amorphous HfO₂ film surface with an areal OH density of 6.7/nm², diethylzinc adsorbed on a full inhibitor layer of aniline (bound by aniline + OH* → C6H6N* + H2O; 4.2 per nm²), surface cell area 1.19 nm² by r2SCAN+rVV10 (remark: not checked against measurements; one patch of a glass that a learned potential made) => non-dissociative adsorption energy (negative if bound) -0.62 eV